Calculated properties

Q: What does r2SCAN+rVV10 give for amorphous Zn56Ga26Sn18 oxide (remark: a learned potential made the glass; this method failed its lab check; its conductivities tend to be low)?
A: The Allen-Feldman thermal conductivity at 600 K is 0.942 W m-1 K-1.

Task: estimate the r2SCAN+rVV10 result for a-SiO2–BaO (95 mol% SiO2, 5 mol% BaO) (remark: a learned potential made the glass; this method failed its lab check; its conductivities tend to be low).
Answer: Allen-Feldman thermal conductivity at 100 K 0.449 W m-1 K-1, Allen-Feldman thermal conductivity at 150 K 0.627 W m-1 K-1, Allen-Feldman thermal conductivity at 200 K 0.752 W m-1 K-1, Allen-Feldman thermal conductivity at 250 K 0.843 W m-1 K-1, Allen-Feldman thermal conductivity at 400 K 1.01 W m-1 K-1 and Allen-Feldman thermal conductivity at 500 K 1.07 W m-1 K-1

Q: What does DFT (r2SCAN) give for Cu71Zr29 amorphous alloy (at.%) (remark: a learned potential made the glass)?
A: The Kubo-Greenwood dc resistivity at T = 300 K is 156 μΩ-cm.

Task: estimate the r2SCAN+rVV10 result for a-TiO2–ZrO2–MgO (60 mol% TiO2, 28 mol% ZrO2, 12 mol% MgO) (remark: a learned potential made the glass; this method failed its lab check; its conductivities tend to be low).
Answer: Allen-Feldman thermal conductivity at 100 K 0.512 W m-1 K-1, Allen-Feldman thermal conductivity at 150 K 0.758 W m-1 K-1, Allen-Feldman thermal conductivity at 200 K 0.936 W m-1 K-1, Allen-Feldman thermal conductivity at 250 K 1.06 W m-1 K-1, Allen-Feldman thermal conductivity at 400 K 1.26 W m-1 K-1 and Allen-Feldman thermal conductivity at 500 K 1.32 W m-1 K-1